First-principles data

Task: estimate the r2SCAN result for Ta2FeMnSr2Ba2O12 [P-4m2, no. 115].
Answer: maximum atomic magnetic moment μ_max 3.82 Bohr magnetons, magnetic polarization J 0.00 T and energetic preference for ferromagnetism over the lowest-lying alternative ordering -56 meV per magnetic atom

Task: estimate the r2SCAN+rVV10 result for SnBiGeO5 [I41, no. 80].
Answer: ρ_calc 8.03 g/cm^3, formation energy ΔEcp relative to the most competing phases 74 meV atom⁻¹ and cohesion energy 4.71 eV/atom

Q: What does r2SCAN+U give for Cu2MgO4 [Fd-3m]?
A: The maximum atomic magnetic moment μ_max is 1.02 Bohr magnetons, the magnetic polarization J is 0.65 T and the energetic preference for ferromagnetism over the lowest-lying alternative ordering is 13.2 meV per magnetic atom.

Task: estimate the r2SCAN result for Hf3CdB4 [R-3m].
Answer: shear strain at peak stress 9 % and theoretical shear strength of the (001) planes in the a direction 5.1 GPa

Task: estimate the AFQMC on the volume (with the RPA's size correction) result for YScAl2O6 [C2/c].
Answer: auxiliary-field QMC bulk modulus B 146 GPa, AFQMC equilibrium volume 11.67 Å3/atom and volume correction ΔV/V from AFQMC -0.1 %

Task: estimate the r2SCAN+rVV10 result for PdGeAs2 [Pbcn, no. 60].
Answer: ρ_calc 7.26 g/cm^3, formation energy ΔEcp relative to the most competing phases 42 meV atom⁻¹, cohesion energy 3.89 eV/atom and D(EF) 0.13 per eV per atom

Task: estimate the r2SCAN result for Mn4GaAl5 [C2/m].
Answer: V/N 15.1 Å3/atom

Task: estimate the r2SCAN+U result for the (101) surface of BaYCuFeO5 [P4mm] (remark: may be polar).
Answer: surface energy 1.43 J/m²